First-principles data

Within HSE06 (relaxed in HSE06) + transition-state theory with r2SCAN prefactors, amorphous indium gallium zinc oxide (In:Ga:Zn = 1:3:6 in atomic ratio) with interstitial hydrogen (independent structural model 1 with 154 atoms) (remark: a learned potential made the glass; the activation energy is too high, to judge by measurements) is found to have an Arrhenius activation energy of the defect diffusivity (q = +1, 100–400 °C) of 1.19 eV and a log10 of the Arrhenius prefactor of the diffusivity in cm²/s for charge +1 between 100 and 400 °C of -1.4.
Within RPBE//r2SCAN+rVV10, the reaction SiMe3(NEt2) → SiMe3* + NEt2* (SiMe3(NEt2) = (diethylamino)trimethylsilane) on clean TiN (100) facet (slab cell with a surface area of 1.16 nm²) (remark: r2SCAN+rVV10 missed its lab check on barriers) is found to have a reaction barrier from the adsorbed state of 2.05 eV and a transition-state level, with the zero of energy at the separated reactants of 2.94 eV.
Within B2GP-PLYP-D3(BJ)//ωB97X-D3(BJ), the electron-induced heterolytic cleavage AlH2(NiPr2) → AlH(NiPr2)⁺ + H⁻ in the gas phase (remark: not checked against measurements) is found to have a thermochemical onset at 0 K of 8.89 eV.
non-polar orthorhombic (Pbcn) Hf0.5Zr0.5O2 with Al on 6.25% of the cation sites and Ta on 6.25% of the cation sites (stress-free, one quasi-random Hf14Zr14Al2Ta2O64 cell) was studied in r2SCAN+rVV10, where its Bader charge of Al (average) equals 2.60 e, its Bader charge of Hf (average) equals 2.73 e, its Bader charge of Zr (average) equals 2.70 e, its Bader charge of Ta (average) equals 3.05 e and its Bader charge of O (average) equals -1.37 e.
the reaction Al(acac)I2* → AlI2* + acac* on Al-terminated θ-CuAl2(001) (acac: acetylacetonate) was studied in RPBE//rev-vdW-DF2 (remark: an adsorbate has partly split; DFT didn't follow the whole path), where its transition-state energy relative to the adsorbed reactant equals 1.06 eV.
An O atom (bonded to 1 In, 1 Ga and 2 Zn at 1.91 to 2.13 Å) in amorphous InGaZnO4 quenched at 3 K/ps (quenched structure 1, no defects) was studied in r2SCAN with semicore states (remark: such values missed their lab check; a learned potential made the glass), where its ¹⁷O C_Q equals -2.89 MHz.
the hcp Ru(0001) / about 10 Å of melt-quenched TaN / fcc Cu(111) junction (the lowest in energy of 3 small samples, listed from the bottom up, matched at 12:13 surface cells, strained by up to 1.4%, each crystal's close-packed rows turned from the last one's by 16°) was studied in RPBE (remark: the same calculation in r2SCAN missed its lab check; a learned potential made the glass), where its W_sep (rigid) at the weakest rigid cut equals 2.07 J m-2, its relaxed separation work at the cut weakest under rigid separation equals 1.61 J m-2, its rigid W_sep between the lower Ru and the TaN equals 4.97 J m-2 and its rigid W_sep between the TaN and the upper Cu equals 2.07 J m-2.
Within B2GP-PLYP-D3(BJ)//ωB97X-D3(BJ), H atom loss from gaseous NiHCl to form NiCl (remark: not checked against measurements; spin-contaminated; an electronic state is unsure) is found to have a bond strength (BDE, 0 K) of 2.89 eV.
Within PBEsol + Landauer transport, the hcp Ru(0001) / about 10 Å of melt-quenched TaN / hcp Ru(0001) junction (the lowest in energy of 3 small samples, listed from the bottom up, close-packed rows parallel) (remark: the same calculation in r2SCAN missed its lab check on sharp joins of pure metals; a learned potential made the glass) is found to have a resistance–area product (RA) of 4.38 fΩ m², a mean reflection coefficient for electrons of 88.1 % and a Landauer–Büttiker conductance per unit area of 0.2008 ×10¹⁵ S/m².
SiH2Cl2 on Si-terminated tetragonal WSi2(112) was studied in rev-vdW-DF2 (remark: this method missed its lab check), where its binding energy to the surface (negative if bound) equals -0.38 eV and its formation energy w.r.t. HCl(g) + SiH4(g) + H2(g) equals -1.97 eV.
hexagonal Cs7O in P-6m2, #187 (r2SCAN-relaxed structure) was studied in PBEsol, where its Fermi velocity averaged over the Fermi surface equals 3.73 ×10⁵ m/s.
the reaction Si(SiH3)3-SiH3 + OH⁻ (Si-Si cleavage, aqueous, Si cluster model) (associative alternative to the lowest reaction path identified, at 1 M etchant with 3 more explicit waters) was studied in LC-ωPBE-D3(BJ)/SMD//B3LYP-D4 (remark: this method missed its lab check), where its overall free-energy barrier ΔG‡ (25 °C, largest climb from the reactants or any earlier minimum) equals 90.6 kJ/mol.
Ru adatom (single) on Ru(0001), top layer Ru_3Pd in composition was studied in PBEsol (remark: not checked against measurements; the added element's arrangement is assumed), where its adatom migration barrier for hopping in the most favourable direction equals 1.507 eV.
Within optB88-vdW//rev-vdW-DF2, the reaction Rh(CH2CHCHCH2)* + O* → Rh* + CH2CHCHCH2O* on Rh(111) (remark: this method puts whole depositions too far uphill) is found to have a surface reaction energy ΔE, each adsorbate in its own cell of 0.73 eV.
the gas-phase dissociative electron attachment e⁻ + ZrF(NMe2)2 → Zr(NMe2)2⁻ + F was studied in PBE0-D3(BJ)//ωB97X-D3(BJ) (remark: not checked against measurements), where its thermochemical onset at 0 K equals 6.51 eV.
Within r2SCAN, an In atom (bonded to 4 O; to 5 O without the defect; 3.12 Å from the defect) at an O vacancy holding two H (charge +2; as one H on metal and a hydroxyl; the missing O was bonded to 2 Ga and 1 Zn; nearest metals Ga at 1.9 Å, Ga at 2.0 Å, Zn at 2.9 Å, Ga at 3.3 Å and Ga at 3.3 Å) in amorphous 1:3:2 indium-gallium-zinc oxide (remark: not checked against measurements; a learned potential made the glass; without the cell's charged background, about 0.2 eV higher per unit of positive charge; with the core hole its sign may differ) is found to have an initial-state contribution to the In 1s binding energy shift from the average over In atoms in the defect-free film of 0.21 eV and an In 1s binding energy shift in the initial-state approximation, relative to the same atom without the defect of 0.69 eV.